the reaction Ti(N(CH3)2)2Cl2* + Al(C2H5)2* → Ti(N(CH3)2)2Cl* + Al(C2H5)2Cl* on Al-terminated Al3Ti(110) | rev-vdW-DF2 | Ti-Cl bond length in the transition state (breaking bond): 3.63 angstrom | Cl-Al bond length in the transition state (forming bond): 2.45 angstrom | magnitude of the TS imaginary frequency with the slab atoms held fixed: 56 cm-1 | total net Bader charge of the adsorbed species in the TS geometry: -1.71 e | E_ZPE(TS) − E_ZPE(IS): -0.02 eV
the reaction TiCl* → Ti* + Cl* on Si/Ti-terminated C54-TiSi2(131) (axes a < b < c) | rev-vdW-DF2 | Ti-Cl bond length in the transition state (breaking bond): 5.00 angstrom | magnitude of the TS imaginary frequency with the slab atoms held fixed: 29 cm-1 | total net Bader charge of the adsorbed species in the TS geometry: 0.29 e | E_ZPE(TS) − E_ZPE(IS): -0.01 eV
the reaction TiCl4* + AlCl3* → AlCl4* + TiCl3* on Al-terminated γ-TiAl(110) | rev-vdW-DF2 (remark: close to its periodic image, so may depend on the cell's size) | Ti-Cl bond length in the transition state (breaking bond): 4.35 angstrom | Cl-Al bond length in the transition state (forming bond): 2.66 angstrom | magnitude of the TS imaginary frequency with the slab atoms held fixed: 39 cm-1 | total net Bader charge of the adsorbed species in the TS geometry: -2.99 e | E_ZPE(TS) − E_ZPE(IS): -0.01 eV